DFT results

## the gas-phase dissociative electron attachment e⁻ + SiF3(NH3) → SiF3⁻ + NH3
ωB97M-V//ωB97X-D3(BJ) results
remark: not checked against measurements
0 K thermochemical threshold energy: -2.08 eV

## added aluminum atom in amorphous SiO2 of low density, EF at midgap
HSE06 on r2SCAN geometries results
remark: not checked against measurements; the glass is a bond-switching model; a higher charge may be more stable
energetically favoured charge state: 1 e

## Al3Sc (space group Pm-3m), free-standing 1.02 nm thick (100) film, 5 atomic layers, both faces Al-terminated, 300 K, current along [011]
PBEsol on rescaled r2SCAN geometries results
remark: not checked against measurements
ballistic conductance per unit width: 6.82 G₀/nm
ballistic conductance per unit cross-sectional area: 0.519 ×10¹⁵ S/m²
ballistic G/A as a fraction of the bulk value: 0.900
fraction of bulk conductivity at the same constant scattering time: 0.823

## unsupported (112) nanosheet comprising 8 cationic layers of t-Hf0.5Zr0.5O2 (P42/nmc), indexed on a 3.6 × 3.6 × 5.2 Å cell, Hf and Zr in alternate planes, in-plane lattice relaxed, with areas as cut, bare
r2SCAN+rVV10 results
remark: not checked against measurements; the film left that phase as it relaxed, and what it became depends on the search
cation interlayer distance d_1,2, counted from the surface and averaged over the two sides of the slab: 1.285 Å
cation interlayer distance d_2,3, counted from the surface and averaged over the two sides of the slab: 2.230 Å
cation interlayer distance d_3,4, counted from the surface and averaged over the two sides of the slab: 1.478 Å
cation interlayer distance d_4,5, counted from the surface and averaged over the two sides of the slab: 2.131 Å

## cubic Al1 N1 (space group #216), Ge_Al at the (111) intrinsic stacking fault, q = +1, with respect to the same defect in the bulk on the polar fault's low-energy side
HSE06 on r2SCAN geometries (VASP) results
remark: not checked against measurements; uncertain by about 0.02 eV from the potential step across the fault
site energy at 0.3 Å from the fault center toward the cation face (hexagonal stacking): 0.302 eV
E_site (hexagonal stacking, 2.2 Å from the fault midplane toward the anion face): 0.470 eV
E_seg (cubic stacking, 2.8 Å from the fault midplane toward the cation face): 0.083 eV

## unmodified HfO2(-111) in the monoclinic phase, ordered monolayer of the phosphonic acid C6H7O3P (R-PO(OH)2 → RPO3H* + H*, R = phenyl, H* on a surface anion)
optB88-vdW on rev-vdW-DF2 geometries results
remark: this kind of calculation missed its lab check; at one density or more, a proton has passed between the heads, so the equation gives their average form; at one density or more, protons moved, so the layer isn't quite the equation's product
most favorable packing density by energy per molecule (2.29 or 4.58): 2.29 molecules/nm²

## amorphous InGaZnO_x (In/Ga/Zn molar ratio 5/1/6), O atom (bonded to 2 In and 2 Zn; 3.74 Å from the defect) at an O vacancy holding two H (charge +2; as one H on metal and a hydroxyl; the missing O was bonded to 2 In and 1 Ga; nearest metals Ga at 1.7 Å, In at 2.1 Å, Zn at 3.2 Å, In at 3.3 Å and Zn at 3.4 Å)
LAK on r2SCAN geometries results
remark: such values missed their lab check; a learned potential made the glass
C_Q(¹⁷O): 1.75 MHz

## clean W(110), reaction SiMe3Cl → C3H8ClSi* + H* (by C-H scission; SiMe3Cl = chlorotrimethylsilane), supercell area of 1.13 nm²
rev-vdW-DF2//r2SCAN+rVV10 results
remark: r2SCAN+rVV10 missed its lab check on barriers
ETS − EIS, with the adsorbed state as initial state (IS): 0.58 eV
ETS relative to the separated reactants: -0.08 eV

## P21/c monoclinic phase of ZrO2 with Pr dopants at 6.25% of cation sites and charge-neutralizing O vacancies at 1.56% of sites, relaxed lattice parameters and positions (zero stress), one Zr30Pr2O63 SQS, no configurational averaging
r2SCAN+rVV10 results
density: 5.884 g cm⁻³
effective polar phonon frequency: 336 cm^-1

## C (space group Fd-3m), interstitial Mn
hybrid DFT (HSE06) results
remark: a lower state may be missing; this method missed its lab check
maximum stable charge state, q_max: 1 e

## bare β-Si3N4(0001), etch step CF4(g) → CF2 (on 1 N) + 2 F (each on 1 Si) (CF4 breaking its C-F bond), 1.50 nm² cell
rev-vdW-DF2//r2SCAN+rVV10 results
remark: not checked against measurements; the surface is metastable, as it has a lower form
initial-state adsorption energy E_ads (negative values indicate binding): -0.23 eV
E(product) − E(separated reactants): -4.71 eV

## CH3OH(ads) → CH2OH(ads) + H(ads) on hexagonal MoSi2(10-11) (Si termination)
r2SCAN+rVV10//rev-vdW-DF2 results
remark: not checked against measurements; the surface itself rearranges
ΔrE for separately adsorbed species: -0.39 eV